{"compound": "BaCu₂GeSe₂S₂", "space_group": "Ama2, No. 40", "system": "elements: metals", "method": "DFT (r2SCAN)", "remark": "another defect is cheaper", "lowest energy change on exchanging the positions of two dissimilar atoms [eV]": 2.22}
{"compound": "CaNi₂Al₃", "space_group": "P6/mmm, No. 191", "method": "DFT (r2SCAN)", "shear modulus G [GPa]": 63, "modulus of elasticity [GPa]": 156}
{"compound": "ZnCN2", "space_group": "R-3m", "method": "hybrid DFT (HSE06)", "heat of formation [eV atom⁻¹]": 0.0}
{"compound": "CaPr2Sc2O7", "space_group": "Cmc21", "method": "r2SCAN+rVV10", "remark": "4f levels left out", "calculated lowest direct bandgap [eV]": 4.56}
{"compound": "GdIn₁₇SnSe₈S₉", "space_group": "P3m1, No. 156", "method": "r2SCAN+rVV10", "D_calc [g/cm^3]": 4.66, "E_hull (compound itself excluded from the hull) [meV atom⁻¹]": 190, "cohesive energy per atom [eV atom⁻¹]": 3.40}
{"compound": "Ni₅Pd₃", "space_group": "P4/mmm, No. 123", "method": "DFT (r2SCAN)", "heat of formation [eV atom⁻¹]": 0.0}
{"compound": "Cd₂SbBr₂", "space_group": "P2₁/c, No. 14", "method": "DFT (r2SCAN)", "calculated E_gap [eV]": 1.2}
{"compound": "Sc5Si3", "space_group": "P63/mcm", "method": "DFT (r2SCAN)", "D_calc [g/cm^3]": 3.26, "E_hull (compound itself excluded from the hull) [meV atom⁻¹]": -90, "cohesive energy per atom [eV atom⁻¹]": 5.08, "density of states at the Fermi level [per eV per atom]": 0.60, "expt.": "density 3.299 g/cm³ (X-ray)"}
{"compound": "Zr6Ge2Si9P", "space_group": "P-1", "method": "DFT (r2SCAN)", "D_calc [g/cm^3]": 5.30, "E_hull (compound itself excluded from the hull) [meV atom⁻¹]": 62, "cohesive energy per atom [eV atom⁻¹]": 5.51, "density of states at the Fermi level [per eV per atom]": 0.35}
{"compound": "BaCd4Al12TeSe8S12", "space_group": "Fmm2", "method": "r2SCAN+rVV10", "volume [A^3/atom]": 25}
{"compound": "BaZn₃Al₂", "space_group": "C2, No. 5", "method": "DFT (r2SCAN)", "compression modulus [GPa]": 57}
{"compound": "Zn₂Al", "space_group": "I4/mmm, No. 139", "method": "DFT (r2SCAN)", "D_calc [g/cm^3]": 5.86, "density of states at the Fermi level [per eV per atom]": 0.32}
{"compound": "K₂Sc₃InSe₆", "space_group": "C2/m, No. 12", "system": "neutral vacancy on the Se sublattice (V_Se)", "method": "DFT (r2SCAN)", "change in total supercell magnetisation on introducing a vacancy [μ_B]": 0.00}
{"compound": "SmAl₄C₃N(010) slab", "space_group": "Cm, No. 8", "method": "DFT (r2SCAN)", "Ead (intact CH₄, r2SCAN) [eV]": -0.35}
{"compound": "Ni₂ZrSb", "space_group": "P6₃/mmc, No. 194", "system": "compare: mixture", "method": "DFT (LDA)", "volume in the local-density approximation [A^3/atom]": 15.09, "energy of formation ΔEf (DFT-LDA) [eV atom⁻¹]": -0.633}
{"compound": "LiPaO₃(001) slab", "space_group": "I4₁/amd, No. 141", "method": "r2SCAN+rVV10", "surface energy [J m-2]": 0.5}
{"compound": "MgZnTe2", "space_group": "I-42d", "method": "DFT (r2SCAN)", "calculated E_gap [eV]": 2.4}
{"compound": "KLi₂AgP₂O₇", "space_group": "C222₁, No. 20", "method": "hybrid DFT (HSE06)", "calculated lowest direct bandgap [eV]": 5.08}
{"compound": "BiTe2", "space_group": "P-3m1", "method": "rev-vdW-DF2", "heat of formation [eV atom⁻¹]": -0.1}
{"compound": "Na15Sc7Ir8O30", "space_group": "C2/m", "system": "(310) surface", "method": "DFT (r2SCAN)", "surface energy [J m-2]": 1.3}
{"compound": "HgGaO₂", "space_group": "P2/m, No. 10", "method": "r2SCANh", "volume [A^3/atom]": 15}
{"compound": "Sc₂BAs₃O₁₂", "space_group": "P6₃/m, No. 176", "method": "DFT (r2SCAN)", "heat of formation [eV atom⁻¹]": -2.2}
{"compound": "Co2GeAs5", "space_group": "C2/m", "system": "(010) surface, slab: large", "method": "RPBE", "RPBE ΔE_ads(*H) [eV]": -0.06, "RPBE ΔE_ads(*S) [eV]": -0.14, "DFT-RPBE ΔΔE_ads(H − S) [eV]": 0.08}
{"compound": "Y₂NiGa", "space_group": "Amm2, No. 38", "method": "DFT (PBEsol)", "heat of formation [eV atom⁻¹]": -0.5}
{"compound": "LiAuAl", "space_group": "F4̄3m, No. 216", "method": "DFT (r2SCAN)", "shear modulus G [GPa]": 9, "modulus of elasticity [GPa]": 26}
{"compound": "Sr₄Al₆O₁₂Te sodalite", "method": "DFT (r2SCAN)", "volume [A^3/atom]": 18}
{"compound": "Li₄Cu₂AlSn₂BS₁₀(510) slab", "space_group": "P222₁, No. 17", "method": "DFT (r2SCAN)", "surface energy [J m-2]": 0.5}
{"compound": "AlTi₆O₃", "space_group": "P6₃/mmc, No. 194", "method": "DFT (r2SCAN)", "heat of formation [eV atom⁻¹]": -1.8}
{"compound": "Li3Au2Ge2", "space_group": "R-3m", "method": "DFT (r2SCAN)", "compression modulus [GPa]": 60}
{"compound": "CaMg₁₅Ge₁₆AsN₃₁", "space_group": "P1, No. 1", "method": "hybrid DFT (HSE06)", "calculated band gap including spin-orbit coupling [eV]": 3.06}
{"compound": "Mo₃CrC₄", "space_group": "P6̄m2, No. 187", "method": "DFT (r2SCAN)", "compression modulus [GPa]": 356}
{"compound": "Ta₆Au₂C₃", "space_group": "R3̄m, No. 166", "system": "compare: mixture", "method": "RPBE", "RPBE equilibrium volume [A^3/atom]": 14.95, "RPBE formation energy [eV atom⁻¹]": -0.473}